DFT results

Q: What does r2SCAN meta-GGA give for an O atom (bonded to 1 In and 2 Ga; 3.66 Å from the defect) at interstitial H (charge -1; as H on metal; nearest metals Zn at 1.8 Å, Zn at 2.0 Å, Ga at 2.0 Å, Ga at 2.8 Å and Zn at 3.1 Å) in amorphous InGaZnO4 (cooled at 3 K/ps) (remark: such values missed their lab check; a learned potential made the glass; usually not the lowest form at this charge)?
A: The C_Q(¹⁷O) is 5.61 MHz and the EFG asymmetry parameter η is 0.35.

Task: estimate the LAK on r2SCAN geometries result for an O atom (bonded to 3 In and 1 Ga; 2.98 Å from the defect) at an O vacancy (charge 0; the missing O was bonded to 3 In; nearest metals In at 1.8 Å, In at 2.2 Å, In at 2.3 Å, In at 2.8 Å and Ga at 3.8 Å) in amorphous In-Ga oxide (In:Ga = 3:1) (remark: such values missed their lab check; a learned potential made the glass).
Answer: C_Q(¹⁷O) 2.42 MHz

Q: What does HSE06 on r2SCAN geometries give for an O atom (bonded to 1 In and 3 Zn; 2.62 Å from the defect) at interstitial H (charge -1; as a hydroxyl; nearest metals Zn at 2.4 Å, Zn at 2.5 Å, In at 2.6 Å, In at 2.6 Å and In at 3.1 Å) in amorphous In-Ga-Zn oxide (In:Ga:Zn = 5:1:6) (remark: such values missed their lab check; a learned potential made the glass; it may ionize in a larger cell; metals trap two of the electrons, and in HSE06 such forms are almost never as stable as charge +1; includes a lasting rearrangement of the glass)?
A: The C_Q(¹⁷O) is -1.56 MHz.

Task: estimate the HSE06 on r2SCAN geometries result for an O atom (bonded to 3 In and 1 Zn; 2.89 Å from the defect) at interstitial H (charge -1; as H on metal; nearest metals Zn at 1.7 Å, In at 1.9 Å, Zn at 2.5 Å, Ga at 3.0 Å and In at 3.1 Å) in a-In–Ga–Zn–O with cation ratio In:Ga:Zn = 3:1:1 (remark: such values missed their lab check; a learned potential made the glass; usually not the lowest form at this charge).
Answer: C_Q(¹⁷O) 3.89 MHz

Task: estimate the LAK on r2SCAN geometries result for an O atom (bonded to 2 In and 1 Zn; to 3 In and 1 Zn without the defect; 3.19 Å from the defect) at an O vacancy (charge 0; the missing O was bonded to 3 In and 1 Zn; nearest metals In at 1.7 Å, Zn at 1.8 Å, In at 2.2 Å, In at 3.0 Å and In at 3.3 Å) in amorphous In-Zn oxide (In:Zn = 2:1) (remark: such values missed their lab check; a learned potential made the glass; it may ionize in a larger cell).
Answer: C_Q(¹⁷O) -1.40 MHz

Task: estimate the r2SCAN with semicore states result for an O atom (bonded to 1 In and 3 Zn at 2.01 to 2.10 Å) in a-In-Zn-O (cation ratio In:Zn = 1:5) (pristine structure from quench run 2) (remark: such values missed their lab check; a learned potential made the glass).
Answer: C_Q(¹⁷O) 3.15 MHz

Q: What does HSE06 on r2SCAN geometries give for an O atom (bonded to 3 In; 3.95 Å from the defect) (the lower in coupling of 2 such) at interstitial H (charge +1; as a hydroxyl; nearest metals In at 2.6 Å, In at 2.6 Å, In at 2.7 Å, In at 3.1 Å and In at 3.3 Å) in amorphous In<sub>2</sub>O<sub>3</sub> (remark: such values missed their lab check; a learned potential made the glass; the sign means little, as η is near 1)?
A: The C_Q(¹⁷O) is -3.11 MHz.

Task: estimate the r2SCAN meta-GGA result for an O atom (bonded to 1 In and 2 Ga at 1.84 to 2.14 Å) (the higher in coupling of 2 such) in a-In–Ga–Zn–O with cation ratio In:Ga:Zn = 1:3:2 (pristine structure from quench run 5) (remark: such values missed their lab check; a learned potential made the glass).
Answer: C_Q(¹⁷O) 6.26 MHz and EFG asymmetry parameter η 0.53

Task: estimate the HSE06 on r2SCAN geometries result for an O atom (bonded to 2 In and 2 Ga; 3.33 Å from the defect) at interstitial H (charge -1; as a hydroxyl; nearest metals Ga at 2.3 Å, Zn at 2.5 Å, Ga at 2.6 Å, In at 2.8 Å and In at 2.8 Å) in amorphous In-Ga-Zn oxide (In:Ga:Zn = 3:2:1) (remark: such values missed their lab check; a learned potential made the glass; metals trap two of the electrons, and in HSE06 such forms are almost never as stable as charge +1; includes a lasting rearrangement of the glass).
Answer: C_Q(¹⁷O) -2.65 MHz

Task: estimate the HSE06 on r2SCAN geometries result for an O atom (bonded to 4 Ga; 3.89 Å from the defect) at an O vacancy (charge 0; the missing O was bonded to 3 Ga; nearest metals Ga at 1.5 Å, Ga at 1.7 Å, Ga at 2.2 Å, Ga at 3.3 Å and Ga at 3.5 Å) in amorphous Ga<sub>2</sub>O<sub>3</sub> (remark: such values missed their lab check; a learned potential made the glass).
Answer: C_Q(¹⁷O) 2.54 MHz

Task: estimate the LAK on r2SCAN geometries result for an O atom (bonded to 3 In and 1 Zn; 3.55 Å from the defect) at interstitial H (charge -1; as a hydroxyl; nearest metals Zn at 2.2 Å, Zn at 2.4 Å, Zn at 2.4 Å, Ga at 2.6 Å and In at 2.9 Å) in a-In–Ga–Zn–O with cation ratio In:Ga:Zn = 1:1:4 (remark: such values missed their lab check; a learned potential made the glass; it may ionize in a larger cell; metals trap two of the electrons, and in HSE06 such forms are almost never as stable as charge +1).
Answer: C_Q(¹⁷O) 3.90 MHz

Task: estimate the r2SCAN meta-GGA result for an O atom (bonded to 2 In and 1 Ga; 3.33 Å from the defect) at interstitial H (charge -1; as a hydroxyl; nearest metals Ga at 2.4 Å, In at 2.7 Å, In at 2.8 Å, In at 2.8 Å and In at 3.2 Å) in amorphous In-Ga oxide (In:Ga = 2:1) (remark: such values missed their lab check; a learned potential made the glass; it may ionize in a larger cell; metals trap two of the electrons, and in HSE06 such forms are almost never as stable as charge +1).
Answer: C_Q(¹⁷O) 5.66 MHz and EFG asymmetry parameter η 0.25

Q: What does r2SCAN meta-GGA give for an O atom (bonded to 3 In and 1 Zn at 2.02 to 2.25 Å) in a-In–Ga–Zn–O with cation ratio In:Ga:Zn = 4:2:3 (pristine structure from quench run 4) (remark: such values missed their lab check; a learned potential made the glass)?
A: The C_Q(¹⁷O) is 1.66 MHz and the EFG asymmetry parameter η is 0.55.

Task: estimate the HSE06 on r2SCAN geometries result for an O atom (bonded to 3 Ga; 3.54 Å from the defect) at an O vacancy (charge 0; the missing O was bonded to 3 Ga; nearest metals Ga at 1.4 Å, Ga at 1.5 Å, Ga at 2.3 Å, Ga at 2.7 Å and Ga at 3.4 Å) in a-In-Ga-O (cation ratio In:Ga = 1:5) (remark: such values missed their lab check; a learned potential made the glass; includes a lasting rearrangement of the glass).
Answer: C_Q(¹⁷O) 6.24 MHz

Q: What does HSE06 on r2SCAN geometries give for an O atom (bonded to 1 In and 2 Ga; 3.96 Å from the defect) at an O vacancy holding one H (charge -1; as H on metal; the missing O was bonded to 4 In; nearest metals In at 2.0 Å, In at 2.1 Å, In at 2.2 Å, In at 2.8 Å and Ga at 3.3 Å) in amorphous In-Ga oxide (In:Ga = 1:2) (remark: such values missed their lab check; a learned potential made the glass; metals trap two of the electrons, and in HSE06 such forms are almost never as stable as charge +1)?
A: The C_Q(¹⁷O) is 6.17 MHz.

Q: What does LAK on r2SCAN geometries give for an O atom (bonded to 4 In at 2.15 to 2.19 Å) in amorphous In-Ga-Zn oxide (In:Ga:Zn = 4:1:1) (defect-free, quenched sample 4) (remark: such values missed their lab check; a learned potential made the glass)?
A: The C_Q(¹⁷O) is 1.32 MHz.

Q: What does r2SCAN meta-GGA give for an O atom (bonded to 1 In, 1 Ga and 1 Zn at 1.82 to 2.17 Å) in a-In–Ga–Zn–O with cation ratio In:Ga:Zn = 2:1:3 (pristine structure from quench run 2) (remark: such values missed their lab check; a learned potential made the glass; the sign means little, as η is near 1)?
A: The C_Q(¹⁷O) is 3.67 MHz and the EFG asymmetry parameter η is 0.94.

Q: What does r2SCAN meta-GGA give for an O atom (bonded to 1 In and 2 Ga; 2.63 Å from the defect) at an O vacancy holding one H (charge +1; as H on metal; the missing O was bonded to 1 In and 3 Ga; nearest metals Ga at 1.8 Å, In at 2.0 Å, Ga at 2.5 Å, Ga at 2.7 Å and Ga at 3.0 Å) in a-In-Ga-O (cation ratio In:Ga = 1:1) (remark: such values missed their lab check; a learned potential made the glass)?
A: The C_Q(¹⁷O) is 5.14 MHz and the EFG asymmetry parameter η is 0.32.

Q: What does LAK on r2SCAN geometries give for an O atom (bonded to 1 In and 3 Zn; 3.16 Å from the defect) at an O vacancy (charge +2; the missing O was bonded to 1 In, 1 Ga and 1 Zn; nearest metals Ga at 2.3 Å, Zn at 2.4 Å, In at 2.5 Å, Ga at 2.7 Å and Zn at 3.2 Å) in a-In–Ga–Zn–O with cation ratio In:Ga:Zn = 1:3:6 (remark: such values missed their lab check; a learned potential made the glass)?
A: The C_Q(¹⁷O) is -2.43 MHz.

Task: estimate the LAK on r2SCAN geometries result for an O atom (bonded to 3 In and 1 Zn; 2.75 Å from the defect) at interstitial H (charge +1; as a hydroxyl; nearest metals Zn at 2.5 Å, Ga at 2.5 Å, In at 2.6 Å, In at 2.8 Å and In at 2.9 Å) in a-In–Ga–Zn–O with cation ratio In:Ga:Zn = 3:1:2 (remark: such values missed their lab check; a learned potential made the glass).
Answer: C_Q(¹⁷O) 3.37 MHz

Q: What does r2SCAN meta-GGA give for an O atom (bonded to 2 Ga and 1 Zn; 3.13 Å from the defect) at an O vacancy (charge +2; the missing O was bonded to 1 Ga and 3 Zn; nearest metals Zn at 2.0 Å, Zn at 2.3 Å, Zn at 2.5 Å, Ga at 3.2 Å and Ga at 3.2 Å) in a-Ga-Zn-O (cation ratio Ga:Zn = 1:1) (remark: such values missed their lab check; a learned potential made the glass; includes a lasting rearrangement of the glass)?
A: The C_Q(¹⁷O) is 5.00 MHz and the EFG asymmetry parameter η is 0.81.

Q: What does HSE06 on r2SCAN geometries give for an O atom (bonded to 3 In at 2.05 to 2.14 Å) in a-In–Ga–Zn–O with cation ratio In:Ga:Zn = 2:2:1 (pristine structure from quench run 2) (remark: such values missed their lab check; a learned potential made the glass)?
A: The C_Q(¹⁷O) is 3.46 MHz.

Q: What does r2SCAN meta-GGA give for an O atom (bonded to 3 In and 1 Zn; to 2 In and 1 Zn without the defect; 3.57 Å from the defect) at an O vacancy holding one H (charge -1; as H on metal; the missing O was bonded to 2 In and 2 Zn; nearest metals Zn at 1.9 Å, Zn at 2.0 Å, In at 2.2 Å, In at 2.4 Å and Zn at 3.3 Å) in a-In-Zn-O (cation ratio In:Zn = 1:2) (remark: such values missed their lab check; a learned potential made the glass; it may ionize in a larger cell; metals trap two of the electrons, and in HSE06 such forms are almost never as stable as charge +1)?
A: The C_Q(¹⁷O) is 3.31 MHz and the EFG asymmetry parameter η is 0.19.

Q: What does HSE06 on r2SCAN geometries give for an O atom (bonded to 4 In; 2.94 Å from the defect) at an O vacancy (charge 0; the missing O was bonded to 4 In; nearest metals In at 1.9 Å, In at 2.1 Å, In at 2.3 Å, In at 2.3 Å and In at 3.4 Å) in a-In–Ga–Zn–O with cation ratio In:Ga:Zn = 10:1:1 (remark: such values missed their lab check; a learned potential made the glass)?
A: The C_Q(¹⁷O) is 2.60 MHz.